2H-zinc sulfide, started as wurtzite by r2SCAN (remark: doubtful: it includes the strain energy of another functional's geometry) -> ΔE relative to R3m (form 1) 1.65 meV per atom